ZnAlSbTe [Pmn21], wavelength: 248
functional: HSE06 with independent particles, at long wavelengths
long-wave refractive index by independent particles on HSE06's bands: 2.86
long-wave birefringence by independent particles on HSE06's bands: 0.022

barium hexafluoronickelate(IV) [R-3m], wavelength: 193
functional: HSE06 with independent particles, at long wavelengths
long-wave refractive index by independent particles on HSE06's bands: 1.72
long-wave birefringence by independent particles on HSE06's bands: 0.028

CoCrWO6 [P312], wavelength: 193
functional: HSE06 with independent particles, at long wavelengths
long-wave refractive index by independent particles on HSE06's bands: 2.57
long-wave birefringence by independent particles on HSE06's bands: 0.058

Ca2CuZn2AsP2 [P63mc], wavelength: 248
functional: HSE06 with independent particles, at long wavelengths
long-wave refractive index by independent particles on HSE06's bands: 3.04
long-wave birefringence by independent particles on HSE06's bands: 0.003

LaPdAuO4 [C2/c], wavelength: 193
functional: HSE06 with independent particles, at long wavelengths
long-wave refractive index by independent particles on HSE06's bands: 2.39
long-wave birefringence by independent particles on HSE06's bands: 0.222

HfZrO2S2 [P4mm], wavelength: 193
functional: HSE06 with independent particles, at long wavelengths
long-wave refractive index by independent particles on HSE06's bands: 2.78
long-wave birefringence by independent particles on HSE06's bands: 0.061

LaBiMgSiO6 [P21], wavelength: 589
functional: HSE06 with independent particles, at long wavelengths
long-wave refractive index by independent particles on HSE06's bands: 2.10
long-wave birefringence by independent particles on HSE06's bands: 0.029

LiTl2MoF6 [Fm-3m], wavelength: 193
functional: HSE06 with independent particles, at long wavelengths
long-wave refractive index by independent particles on HSE06's bands: 1.79
long-wave birefringence by independent particles on HSE06's bands: 0.000

ZnSnO2 [Pbca], wavelength: 589
functional: HSE06 with independent particles, at long wavelengths
long-wave refractive index by independent particles on HSE06's bands: 2.08
long-wave birefringence by independent particles on HSE06's bands: 0.018

CaBeAsP [P21/m], wavelength: 248
functional: HSE06 with independent particles, at long wavelengths
long-wave refractive index by independent particles on HSE06's bands: 3.07
long-wave birefringence by independent particles on HSE06's bands: 0.250

Li3LaAt6 [C2/m], wavelength: 193
functional: HSE06 with independent particles, at long wavelengths
long-wave refractive index by independent particles on HSE06's bands: 2.18
long-wave birefringence by independent particles on HSE06's bands: 0.021

La2Pt2O7 [Fd-3m], wavelength: 193
functional: HSE06 with independent particles, at long wavelengths
long-wave refractive index by independent particles on HSE06's bands: 2.35
long-wave birefringence by independent particles on HSE06's bands: 0.000

pyrite-type zinc disulfide, wavelength: 193
functional: HSE06 with independent particles, at long wavelengths
long-wave refractive index by independent particles on HSE06's bands: 2.57
long-wave birefringence by independent particles on HSE06's bands: 0.000

Fe2CoAs2P4 [P-1], wavelength: 248
functional: HSE06 with independent particles, at long wavelengths
long-wave refractive index by independent particles on HSE06's bands: 3.90
long-wave birefringence by independent particles on HSE06's bands: 0.028

AgScO2 [R-3m], wavelength: 193
functional: HSE06 with independent particles, at long wavelengths
long-wave refractive index by independent particles on HSE06's bands: 2.10
long-wave birefringence by independent particles on HSE06's bands: 0.004

scandium niobate [I-4m2], wavelength: 193
functional: HSE06 with independent particles, at long wavelengths
long-wave refractive index by independent particles on HSE06's bands: 2.04
long-wave birefringence by independent particles on HSE06's bands: 0.004

CoOs2P6 [P-1], wavelength: 248
functional: HSE06 with independent particles, at long wavelengths
long-wave refractive index by independent particles on HSE06's bands: 3.80
long-wave birefringence by independent particles on HSE06's bands: 0.108

Tl3MoF6 [C2/m], wavelength: 193
functional: HSE06 with independent particles, at long wavelengths
long-wave refractive index by independent particles on HSE06's bands: 1.80
long-wave birefringence by independent particles on HSE06's bands: 0.027

molybdenum trioxide [P63], wavelength: 193
functional: HSE06 with independent particles, at long wavelengths
long-wave refractive index by independent particles on HSE06's bands: 2.37
long-wave birefringence by independent particles on HSE06's bands: 0.208
measured: MoO3 (Pnma): refractive index 2.3

CsSi8H [P21/m], wavelength: 193
functional: HSE06 with independent particles, at long wavelengths
long-wave refractive index by independent particles on HSE06's bands: 3.06
long-wave birefringence by independent particles on HSE06's bands: 0.050

MgPd3O7 [R-3], wavelength: 193
functional: HSE06 with independent particles, at long wavelengths
long-wave refractive index by independent particles on HSE06's bands: 2.51
long-wave birefringence by independent particles on HSE06's bands: 0.394

Mg5CdS6 [C2/m], wavelength: 193
functional: HSE06 with independent particles, at long wavelengths
long-wave refractive index by independent particles on HSE06's bands: 2.28
long-wave birefringence by independent particles on HSE06's bands: 0.003

Li3LaI6 [C2/m], wavelength: 193
functional: HSE06 with independent particles, at long wavelengths
long-wave refractive index by independent particles on HSE06's bands: 2.02
long-wave birefringence by independent particles on HSE06's bands: 0.024

CaSmFeO4 [Aem2], wavelength: 193
functional: HSE06 with independent particles, at long wavelengths
long-wave refractive index by independent particles on HSE06's bands: 2.02
long-wave birefringence by independent particles on HSE06's bands: 0.045